Simulation summary

Calculations on Tl10Cd3Cs5 (Amm2, orthorhombic) with r²SCAN+rVV10 yield a formation energy of -0.2 eV per atom.
Calculations on RaAl2Se4 (C222) with HSEsol yield a calculated band gap of 2.4 eV.